Q: What does r2SCAN give for Mg2Zn5CdO8 [P1, no. 1]?
A: The density is 5.172 g/cm³, the mean distance to the nearest neighbour is 1.980 Å, the lattice constant a is 5.261 Å, the lattice constant b is 6.580 Å, the lattice constant c is 6.586 Å and the mean distance from Zn to its 4 nearest neighbours is 1.987 Å.

Q: What does r2SCAN give for a (110) slab of aluminum antimonide (11.0 Å film)?
A: The electron affinity is 4.3 eV.
Experimentally, it has an electron affinity of 3.65 eV (single crystal, (110) face, photoelectric threshold minus gap).

Task: estimate the LDA result for CuAu-ordered Ga2SbAs [P-4m2, no. 115].
Answer: volume 25 Å³/atom

Q: What does PBE give for substitutional arsenic on the sulfur site (next to 3 Cd and 1 Hg) in Cd2HgS2Se [P3m1, no. 156] (1 in 12)?
A: The lattice constant a is 4.278 Å, the lattice constant c is 21.06 Å, the mean distance from the doped site to its 4 nearest neighbours is 2.620 Å and the change in volume per atom is 0.669 %.

Q: What does PBE give for TiSnSi8C10 [R3m, no. 160]?
A: The highest zone-centre vibration of the computed cell is 918.2 cm⁻¹.

Q: What does PET-OMat-S (machine-learned potential) give for a neutral hydrogen interstitial in wurtzite aluminum arsenide (36-atom cell, As-rich)?
A: The formation energy is 1.3 eV.

Q: What does HSEsol give for the (110) surface of HgTe [F-43m] (13.8 Å film)?
A: The calculated band gap is 0.8 eV.
In experiments on bulk HgTe (zincblende, F-43m), the band gap is 0.0 eV (298 K, zero-gap, direct).

Q: What does MS2 give for a neutral monovacancy (site 1 of 2) in 4H-germanium (32-atom cell, from the pure elements) (remark: doubtful: it includes the strain energy of another functional's geometry)?
A: The formation energy is 2.9 eV.

Q: What does PBEsol+U give for a (001) slab of pseudobrookite magnesium dititanate (5.0 Å film)?
A: The electron affinity is 2.5 eV.

Task: estimate the PBEsol result for Ca4CTeI2 [C2/m] (remark: doubtful: it includes the strain energy of another functional's geometry).
Answer: formation energy -1.2 eV/atom

Q: What does r²SCAN+D3(BJ) give for a (001) slab of rock-salt barium selenide [Fm-3m, no. 225] (13.3 Å film)?
A: The calculated smallest direct gap is 2.279 eV.
Experiment gives bulk BaSe (NaCl type, Fm-3m) a smallest direct gap of 3.66 eV (single crystal, 2 K, direct gap at X point).

Task: estimate the PBEsol result for Ba2Fe4P3Br3 [Amm2, no. 38].
Answer: lattice constant a 5.175 Å, lattice constant b 7.702 Å, lattice constant c 13.30 Å, density 5.206 g/cm³, mean distance to the nearest neighbour 2.463 Å and mean distance from Ba to its 12 nearest neighbours 3.447 Å

Task: estimate the PBEsol result for SnGeSi4 [Imm2, no. 44].
Answer: volume 23 Å³/atom

Task: estimate the LDA result for a neutral vacancy on the selenium sublattice (site 1 of 3) in TaWSSe3 [P3m1, no. 156] (24-atom cell, from the pure elements) (remark: doubtful: it includes the strain energy of another functional's geometry).
Answer: formation energy 2.8 eV

Task: estimate the LDA result for N substituting for O (site 2 of 3) in CrO3 [Ama2] (1 in 24).
Answer: net spin moment of the cell 1 μB and largest spin moment on one atom 0.754 μB

Task: estimate the MACE-MPA-0 (machine-learned potential) result for SnPb5S4Se2 [Cmmm, no. 65].
Answer: bulk modulus 48 GPa

Q: What does PBE0 give for the neutral oxygen self-interstitial in LuScSi2O7 [C2, no. 5] (33-atom cell)?
A: The calculated widest gap near the Fermi level is 7.523 eV and the calculated gap between filled and empty levels is 7.523 eV.

Task: estimate the PET-OMAD-S (machine-learned potential) result for neutral antisite copper on the indium sublattice (4-fold site) in CuIn5Se8 [F-43m, no. 216] (28-atom cell, from the pure elements).
Answer: formation energy 1.6 eV

Q: What does PBE give for substitutional titanium on the indium site in CsRbLiInCl6 [F-43m, no. 216] (1 in 4) (remark: doubtful)?
A: The net spin moment of the cell is 1 μB.

Task: estimate the PBEsol result for a (010)-oriented film of CoFe (about 8 Å thick ({110} on the underlying cubic axes)).
Answer: spin polarisation near the Fermi level -67.31 % and largest spin moment on one atom 2.839 μB

Task: estimate the PBEsol result for InAlSb2 [R3m, no. 160] (remark: doubtful: it includes the strain energy of another functional's geometry).
Answer: formation energy -0.1 eV/atom

Task: estimate the revPBE result for a (11-20) slab of LiInAsCl [R3m, no. 160] (8.4 Å film).
Answer: electron affinity 3.5 eV

Q: What does PBE0@PBE give for zinc-blende cadmium selenide [F-43m, no. 216]?
A: The calculated band gap is 2.1 eV.
Measurements on CdSe (F-43m) find a band gap of 1.7 eV (zincblende, 300 K).

Task: estimate the LDA result for an isolated sheet of In3GaSe3S [Cm, no. 8] (1 layer) (remark: doubtful).
Answer: electron affinity 4.4 eV